First-principles data

Pb3O4 (Pbam)
functional: r2SCAN meta-GGA
formation energy from the elements: -1.13 eV atom⁻¹
experiment: Pb3O4 (red lead, P42/mbc): formation enthalpy = -171.7 kcal/mol (298 K)

LiNiAl2 (Fm-3m, no. 225)
functional: r2SCAN meta-GGA
mean atomic volume: 12.4 Å^3/atom

Li8Ag4BiSb3 (P-43m)
functional: Meep, on r2SCAN with the gap of HSE06
polarization extinction ratio (PER) of the wire grid at 365 nm: 55.8 dB
WGP transmission T (λ = 365 nm): 56 %

SrAgHfTaO6 (P2_1, no. 4), temperature: 300
functional: HSE06 hybrid DFT
HSE06 lattice thermal conductivity along the most conductive direction at 300 K: 2.70 W m-1 K-1
mean lattice contribution to the thermal conductivity at 300 K with all elements monoisotopic (Boltzmann equation, HSE06): 2.38 W m-1 K-1
proportion of heat-carrying phonon scattering due to 4-phonon interactions at 300 K (Peierls-Boltzmann equation, HSE06 hybrid functional): 15.2 %
phonon mean free path at 50% cumulative lattice thermal conductivity at 300 K (BTE, HSE06): 4.5 nm
κ_lat (a axis, 300 K, HSE06 BTE): 2.70 W m-1 K-1
HSE06 phonon thermal conductivity in the b direction at 300 K from Boltzmann transport theory: 2.62 W m-1 K-1